When CaLa2YCo (space group P4/mmm, No. 123) is calculated with r2SCAN, the bandwidth of hyperbolic dispersion is 0.00 eV and the avg. Im ε_inter for λ from 800 to 2500 nm is 37.
We ran r2SCAN on Ag7Sb (space group Fm-3m) and found that its mean Bader charge on silver atoms is -0.01 e and its mean Bader charge on antimony atoms is 0.09 e.
When Cs2SnAs2 (space group Ibam) is calculated with r²SCAN+rVV10, the conduction-band density-of-states effective mass is 3.5 m0, the CB effective density of states at 300 K is 1.6e+20 per cm³, the energy distance from the lowest conduction band to the next is 0.01 eV, the effective mass (holes) is 1.1 m0, the m*_DOS,h is 1.1 m0 and the effective valence band density of states (300 K) is 2.8e+19 per cm³.
When Na3CaMgCr3Si8O24 (space group P2) is calculated with r²SCAN+U, the volume is 10.6 Å3/atom.
When AgZn3Ga4 (space group C2/m, No. 12) is calculated with r2SCAN, the lightness (L*) is 94, the CIE a* is -1, the b* value is -1 and the chroma in the CIE L*a*b* colour space is 2.
When LiInTeSe (space group I2_12_12_1, No. 24) is calculated with r²SCAN+SOC, the depth of the split-off band below the valence-band maximum is 0.64 eV, the spin splitting ΔE_VB is 0.00 meV, the valence-band spin-splitting constant is 0.11 eV Å, the spin splitting of the conduction band is 0.00 meV and the spin-splitting parameter α of the conduction band is 0.07 eV Å.
We ran r2SCAN on MgPd2Zn2 (space group P4/mbm, No. 127) and found that its volume is 15.4 Å3/atom.
When strontium selenogallate (space group I422, No. 97) is calculated with r²SCAN+rVV10, the n(Ga 4s) per atom summed over filled states is 1.0, the centroid of the occupied Ga 4s PDOS (E_VBM = 0) is -6.66 eV, the n(Ga 4p) per atom summed over filled states is 1.7, the n(Se 4p) per atom summed over filled states is 4.7 and the centroid of the occupied Se 4p PDOS (E_VBM = 0) is -1.86 eV.
We ran HSE06 on K4Sr2SnP4 (space group Cc, No. 9) and found that its calculated direct gap E_g^dir is 1.58 eV, its calculated E_gap with SO coupling is 1.57 eV and its calculated lowest direct bandgap including spin-orbit interaction is 1.57 eV.
When Y2Cu3AgAl4 (space group P-4m2) is calculated with r2SCAN, the volume is 17.7 Å3/atom.
When Mn3Ge (space group Pm-3n, No. 223) is calculated with r2SCAN, the interband ε_2 at 3 eV is 15 and the interband ε_2 at 5 eV is 9.9.
We ran r²SCAN+rVV10 on SrLaAsTe (space group R3m, No. 160) and found that its volume is 33.1 Å3/atom.